DFT results

Within PBE0, a La–Al defect pair (LaHf–AlZr) in monoclinic ZrHfO4 (Pc, #7) (an ordered alloy) (remark: the host may rearrange around Al_Zr–La_Hf(+2); the host may rearrange around Al_Zr–La_Hf(+1)) is found to have a (2+/+) thermodynamic transition level above the valence band edge of 0.82 eV.